Hg₂Be₃Se₃Te₂ (Cm) by rSCAN -> median optical transition energy 4.788 eV
HfTi₂GeO₈ (Cmmm) by HSE06 -> median optical transition energy 8.427 eV